Computed values

compound & symmetry & theory & remark & result \\
\hline
Zn$_{2}$InP$_{2}$ & I4/mmm & DFT-HSE06 & - & lowest optical phonon at the zone centre (negative if imaginary) -44.78 cm⁻¹ \\
PdCr$_{2}$Te$_{4}$ & C2/m & DFT-HSE06 & not the ground state & calculated band gap 0.00 eV \\